DFT results

trigonal Ga2PSb in P3m1, uniaxial [1-100] strain of +0.5% by r2SCAN+SOC -> DOS within ~0.2 eV of E_F 0.022 states/eV per atom